DFT results

## Zr2TiPd2Ni2As4 in Pm
LAK results
reflectance at 589 nm: 52.01 %
refractive index at 589 nm: 3.498
extinction coefficient at 589 nm: 2.988
refractive index at 193 nm: 1.895
extinction coefficient at 193 nm: 1.976

## cubic NiAuSn in F-43m, no. 216
DFT-PBEsol results
reflectance at 589 nm: 46.52 %
refractive index at 589 nm: 3.208
extinction coefficient at 589 nm: 2.507
refractive index at 193 nm: 1.174
extinction coefficient at 193 nm: 1.693

## NbZr2TiN2 in Amm2, on the lattice of HfZr2TiN2
DFT-PBEsol results
reflectance at 589 nm: 52.21 %
refractive index at 589 nm: 3.371
extinction coefficient at 589 nm: 3.018
refractive index at 193 nm: 1.703
extinction coefficient at 193 nm: 2.152

## rhombohedral CoCrF6 in R-3, no. 148
DFT-r2SCAN results
reflectance at 589 nm: 6.956 %
refractive index at 589 nm: 1.710
extinction coefficient at 589 nm: 0.082
refractive index at 193 nm: 1.736
extinction coefficient at 193 nm: 0.629

## triclinic RbKAg2Cl6 in P-1, no. 2, at 8 GPa
DFT-PBEsol results
remark: doubtful: two programs disagree under PBEsol
reflectance at 589 nm: 11.97 %

## orthorhombic Mo2C in Pnma, no. 62
optB86b-vdW results
reflectance at 589 nm: 56.41 %
refractive index at 589 nm: 3.814
extinction coefficient at 589 nm: 3.439
refractive index at 193 nm: 1.863
extinction coefficient at 193 nm: 2.519

## tetragonal K2BaPtO4 in I-4m2, no. 119
SCAN results
reflectance at 589 nm: 24.45 %
refractive index at 589 nm: 1.375
extinction coefficient at 589 nm: 1.280
refractive index at 193 nm: 2.409
extinction coefficient at 193 nm: 0.925

## orthorhombic SrMg2Pt in Cmcm, no. 63
DFT-r2SCAN results
reflectance at 589 nm: 59.29 %
refractive index at 589 nm: 1.602
extinction coefficient at 589 nm: 2.995
refractive index at 193 nm: 0.956
extinction coefficient at 193 nm: 1.272

## orthorhombic VSi2 in Pnma, no. 62
DFT-PBEsol results
reflectance at 589 nm: 46.05 %
refractive index at 589 nm: 4.471
extinction coefficient at 589 nm: 1.793
refractive index at 193 nm: 1.669
extinction coefficient at 193 nm: 3.805
experiment: VSi2 (P6222): refractive index = 3.849

## tetragonal V4GaGe in P4/mmm, no. 123
WC results
reflectance at 589 nm: 55.56 %
refractive index at 589 nm: 4.231
extinction coefficient at 589 nm: 3.273
refractive index at 193 nm: 1.595
extinction coefficient at 193 nm: 2.524

## tetragonal Sr2HfTiO6 in P4/mmm, no. 123, at 7.5 GPa
G0W0+BSE results
reflectance at 589 nm: 14.27 %
refractive index at 589 nm: 2.214

## Ta2ZrS2Se4 in P3m1
rev-vdW-DF2 results
reflectance at 589 nm: 26.95 %
refractive index at 589 nm: 3.077
extinction coefficient at 589 nm: 0.477
refractive index at 193 nm: 1.916
extinction coefficient at 193 nm: 2.156

## tetragonal RuCu3Ga5 in I-4m2, no. 119, at 10 GPa
DFT-r2SCAN results
reflectance at 589 nm: 61.41 %
refractive index at 589 nm: 3.377
extinction coefficient at 589 nm: 3.980
refractive index at 193 nm: 1.148
extinction coefficient at 193 nm: 2.136

## orthorhombic AgInS in Ima2, no. 46, cell parameters taken from AgAuS
r2SCAN+D3(BJ) results
reflectance at 589 nm: 44.42 %
refractive index at 589 nm: 3.018
extinction coefficient at 589 nm: 2.362
refractive index at 193 nm: 1.305
extinction coefficient at 193 nm: 1.837

## orthorhombic RuRhCo in Pmm2, no. 25
DFT-PBEsol results
reflectance at 589 nm: 77.35 %
refractive index at 589 nm: 2.967
extinction coefficient at 589 nm: 6.055
refractive index at 193 nm: 0.863
extinction coefficient at 193 nm: 2.150

## monoclinic NbWS4 in P2/m, no. 10
r2SCAN+rVV10 results
remark: doubtful: the result may have an error that comes from the set-up or the analysis
reflectance at 589 nm: 26.27 %
refractive index at 589 nm: 1.398
extinction coefficient at 589 nm: 1.354

## orthorhombic AgCu2GaS4 in Pmn2_1, no. 31
DFT-r2SCAN results
reflectance at 589 nm: 3.961 %
refractive index at 589 nm: 1.289
extinction coefficient at 589 nm: 0.359
refractive index at 193 nm: 2.227
extinction coefficient at 193 nm: 1.350

## tetragonal TaRhAu in I4mm, no. 107, ε_biax = -3.6% in the (001) plane, all other strains zero
DFT-PBEsol results
reflectance at 589 nm: 46.00 %
refractive index at 589 nm: 4.579
extinction coefficient at 589 nm: 1.673
refractive index at 193 nm: 1.589
extinction coefficient at 193 nm: 2.455

## Lu3ScSb4 in Pm-3m, +3% uniaxial strain along [111], other dimensions held
DFT-PBEsol results
reflectance at 589 nm: 44.92 %
refractive index at 589 nm: 3.615
refractive index at 193 nm: 1.478
extinction coefficient at 193 nm: 2.074

## Sr3In2O6 in I4/mmm
HSE06+BSE results
reflectance at 589 nm: 13.86 %
refractive index at 589 nm: 2.186

## tetragonal Pb3Zn3S2Te4 in P4mm, no. 99, cell parameters taken from Pb3Cd3S2Te4
vdW-DF2 results
reflectance at 589 nm: 57.12 %
refractive index at 589 nm: 4.018
extinction coefficient at 589 nm: 3.508
refractive index at 193 nm: 1.171
extinction coefficient at 193 nm: 1.609

## hexagonal AgNiS2 in P6_3/mmc, no. 194, +1.5% isotropic strain within the (0001) plane
DFT-r2SCAN results
reflectance at 589 nm: 49.27 %
refractive index at 589 nm: 3.210
extinction coefficient at 589 nm: 2.754
refractive index at 193 nm: 1.285
extinction coefficient at 193 nm: 1.103

## rhombohedral Ba2BiSbO6 in R-3, no. 148
G0W0+BSE results
reflectance at 589 nm: 15.63 %
refractive index at 589 nm: 2.308

## tetragonal V4Mo3Mn in P4/mmm, no. 123
DFT-r2SCAN results
reflectance at 589 nm: 60.07 %
refractive index at 589 nm: 3.812
extinction coefficient at 589 nm: 3.877
refractive index at 193 nm: 0.736
extinction coefficient at 193 nm: 2.833

## orthorhombic PbSiCSn in Pmm2, no. 25
DFT-r2SCAN results
reflectance at 589 nm: 56.49 %
refractive index at 589 nm: 3.426
extinction coefficient at 589 nm: 3.450
refractive index at 193 nm: 1.147
extinction coefficient at 193 nm: 1.914

## GeTe in Pmma
DFT (LDA) results
reflectance at 589 nm: 32.96 %
refractive index at 589 nm: 3.477
extinction coefficient at 589 nm: 0.839
refractive index at 193 nm: 1.179
extinction coefficient at 193 nm: 2.051
experiment: GeTe (R3m): refractive index = 6 (polycrystal, 298 K, zero-frequency limit, electronic part only)

## monoclinic Ba4PbSeI2 in P2/m, no. 10, -4.5% isotropic strain within the (001) plane
DFT (LDA) results
reflectance at 589 nm: 25.21 %
refractive index at 589 nm: 2.407
extinction coefficient at 589 nm: 1.125
refractive index at 193 nm: 1.614
extinction coefficient at 193 nm: 1.559

## monoclinic In3Ga5As7Sb in Pm, no. 6, cell parameters taken from In3Ga5P7Sb
DFT-PBEsol results
reflectance at 589 nm: 40.21 %
refractive index at 589 nm: 4.260
refractive index at 193 nm: 1.122
extinction coefficient at 193 nm: 2.595

## tetragonal ThCuPO in P4/nmm, no. 129, -1% isotropic strain within the (110) plane
DFT-PBEsol results
reflectance at 589 nm: 42.92 %
refractive index at 589 nm: 4.353
extinction coefficient at 589 nm: 1.361
refractive index at 193 nm: 2.606
extinction coefficient at 193 nm: 2.131

## monoclinic VW2 in P2_1/m, no. 11
DFT-PBEsol results
remark: doubtful: two programs disagree under PBEsol
reflectance at 589 nm: 57.27 %
refractive index at 589 nm: 3.571
extinction coefficient at 589 nm: 3.540
extinction coefficient at 193 nm: 3.141

## HfMn3Ga8 in P3m1
rSCAN results
reflectance at 589 nm: 66.33 %
refractive index at 589 nm: 3.551
extinction coefficient at 589 nm: 4.634
refractive index at 193 nm: 0.806
extinction coefficient at 193 nm: 2.676

## hexagonal Y2HfTaZn12 in P-6m2, no. 187
DFT-PBEsol results
reflectance at 589 nm: 53.64 %
refractive index at 589 nm: 2.824
extinction coefficient at 589 nm: 3.121
refractive index at 193 nm: 1.227
extinction coefficient at 193 nm: 2.546